ordered Sn0.5Ge0.25Si0.25N in Pc, on the lattice of Zn2GeSiN4; PBEsol; electronic density of states near the Fermi level (within about 0.4 eV): 0.079 states/eV per atom